{"compound": "ZrIrAl", "space_group": "P63/mcm, hexagonal", "method": "HSE06", "formation energy [eV per atom]": -1.0}
{"compound": "EuZrSi2O7", "space_group": "C2, monoclinic", "method": "r2SCAN", "formation energy [eV per atom]": -3.3}